VScLiO₄ in Imma by r²SCAN → net spin moment 0.00 μB/atom
CdAlSbTe in Pmn21 by r²SCAN+rVV10 → calculated density 5.11 g/cm3, formation energy with respect to competing phases 6 meV per atom, atomisation energy per atom 2.96 eV per atom
Sn₃TiO₈ in Immm by r²SCAN → calculated bandgap 2.47 eV
W2Mo5 in R-3m by r²SCAN → net spin moment 0.00 μB/atom
MoSc₂O₆ in P321 by HSE06 → calculated min. direct gap 3.78 eV
In₉Rh₄Sc₁₁ in Cmmm, (120)-oriented surface by r²SCAN+rVV10 → surface energy 1.55 J m⁻²
In₃ZrMg₂ in P4/mmm, (102)-oriented surface by r²SCAN → surface energy 0.78 J m⁻²
Ca3UO6 in R-3 by r²SCAN → r2SCAN phonon thermal conductivity in the a direction at 300 K from Boltzmann transport theory 6.29 W m⁻¹ K⁻¹, component of the lattice thermal conductivity tensor along b at 300 K (DFT-r2SCAN, BTE) 6.29 W m⁻¹ K⁻¹, c-axis lattice thermal conductivity at 300 K from the Boltzmann transport equation with r2SCAN 6.00 W m⁻¹ K⁻¹, mean free path above which phonons carry half of the heat at 300 K (Boltzmann transport, r²SCAN) 55.1 nm, isotropic average of the lattice thermal conductivity tensor at 300 K without isotopic disorder (phonon Boltzmann equation, r2SCAN meta-GGA) 6.21 W m⁻¹ K⁻¹, Γ_4ph/Γ_total of heat-carrying phonons at 300 K (r2SCAN, BTE) 3.0 %
SnTi₄O₁₀ in P1̄ by r²SCAN with the gap of HSE06, with independent particles → thin-film extinction coefficient (k) at λ = 633 nm 0.00, film refractive index at 633 nm 2.40
Ba2In2O5 in Ima2 by HSE06 (remark: without LO-TO splitting) → ω_max(Γ) 648 cm⁻¹
ZnGa3ON3 in P1 by HSE06 → E_form -0.77 eV per atom
AlCdSbS in Pmn2₁, temperature: 300, bands: hse06, carriers: holes, doping: 19 by r²SCAN's bands fitted to HSE06's (with spin-orbit coupling) → E_CBM − E_VBM of the bands used (HSE06+SOC) 1.43 eV
IrLaO₅ in P1̄ by r²SCAN, with independent particles → thin-film extinction coefficient (k) at λ = 193 nm 0.72, film refractive index at 193 nm 2.10, thickness needed to block 193 nm light to OD 3 145 nm
tetraindium tritelluride in Pnnm by GGA-PBEsol → calculated density 6.42 g/cm3, formation energy with respect to competing phases 2 meV per atom
AlB2-type VB2 in P6/mmm by anisotropic Eliashberg theory in r²SCAN → anisotropic Migdal–Eliashberg critical temperature Tc (r²SCAN, SOC-corrected where applicable) 0.4 K
AlNi₄ in I4/m, compare: mixture by LDA → V0 (LDA) 10.46 Å3/atom, LDA formation energy -0.351 eV per atom, maximum atomic moment m_max within the LDA 0.00 Bohr magnetons
Al₂YN₃ in Cmc2₁ by r²SCAN → mean atomic volume 12.4 Å3/atom
zircon gadolinium vanadate, temperature: 300, grain: 20 by HSE06 → four-phonon scattering fraction for heat-carrying phonons at 300 K (BTE, HSE06) 6.2 %, Λ at κ_cum/κL = 0.5 (HSE06 phonon BTE, 300 K) 35.9 nm
rock salt magnesium sulphide in Fm3̄m by AMSET without the carriers' screening of phonons (r²SCAN's bands fitted to HSE06's, with spin-orbit coupling) → ratio of POP to total scattering rate for electrons in the pristine crystal at T = 900 K 98 %, best-to-worst-axis S²σ ratio at 900 K from AMSET, at the electron concentration that maximizes the best-axis S²σ 1.0, AMSET power factor at 900 K and optimal electron doping along the most favourable axis 8.7 μW/(cm K²), electrical conductivity at an electron concentration of 10¹⁹ cm⁻³ and 900 K (AMSET) 19 S/cm, μe (n = 10¹⁹ cm⁻³, 900 K, AMSET) 12 cm2/V·s
MoIn₂O₆ in P4₂/mnm, (110)-oriented surface by r²SCAN+rVV10 → ionization potential (IP) 7.29 eV
Zn₅Cu₄La₂ in Fmmm, (110)-oriented surface by r²SCAN → surface energy 1.17 J m⁻²
Ni₉ZnO₁₀ in P1̄ by HSE06 (remark: without scattering by spins) → HSE06 lattice thermal conductivity in the a direction at 300 K from the phonon BTE 20.40 W m⁻¹ K⁻¹, lattice thermal conductivity along the b axis at 300 K from the Boltzmann transport equation with HSE06 21.31 W m⁻¹ K⁻¹, c-axis lattice thermal conductivity at 300 K from the Boltzmann transport equation with HSE06 18.94 W m⁻¹ K⁻¹, average isotopically pure lattice thermal conductivity at 300 K (BTE, HSE06) 20.61 W m⁻¹ K⁻¹, maximum directional lattice thermal conductivity κ_lat at T = 300 K with the HSE06 hybrid functional 21.33 W m⁻¹ K⁻¹
A15 Nb3Sn in Pm-3n, (211) surface by r²SCAN → surface energy 1.97 J m⁻²
antimony(III) selenide in Pnma by HSE06+D3 → calculated min. direct gap 1.35 eV, calculated density 6.22 g/cm3, formation energy with respect to competing phases -53 meV per atom [lab value: smallest direct gap 1.22 eV, density 5.81 g/cm³ (orthorhombic)]
ErRbCs₂O₃ in C2/m by r²SCAN+rVV10 (remark: 4f levels left out) → calculated min. direct gap 2.74 eV
Cd₁₀Au₄As in R3m, (112̄0)-oriented surface by r²SCAN (remark: perhaps lowered by a distortion) → surface energy 0.45 J m⁻²
Sn₂Ni₃Mg₂ in R3m by GGA-PBEsol → mean atomic volume 15.8 Å3/atom
In₃Mg₂Y in Pmmm, (110)-oriented surface by GGA-PBEsol → surface energy 0.70 J m⁻²
BiPm₆O₁₂ in R3̄ by r²SCAN → calculated density 7.26 g/cm3, formation energy with respect to competing phases 20 meV per atom, density of states at the Fermi energy 0.42 per eV per atom
SnInAgS₄ in Imma by DD-r²SCANH with spin-orbit coupling → calculated bandgap 1.69 eV
Cu₂SiTe₃ in Cc, (110)-oriented surface by r²SCAN → surface energy 0.38 J m⁻²
CoSc₃C₄ in Immm by r²SCAN+rVV10 → modulus of rigidity 134 GPa, E 325 GPa